Calculated properties

crystal, symmetry, system, method, VBM depth below vacuum [eV]
tetragonal BaWO₄ (001), -, 12.5 Å film, PBEsol, 6.94
Mg2CdZnO4, Cm, "(010) surface, 6.7 Å film", LDA, 5.90